DFT results

We ran DFT (PBEsol) on In3Ga4P6As [R3m, no. 160] (+3% biaxial strain in the (0001) plane) and found that its calculated band gap Eg is 0.4 eV. When LuHAt2 [P63/mmc, no. 194] (at 4 GPa) is calculated with LDA (VWN), the calculated band gap Eg is 2.0 eV.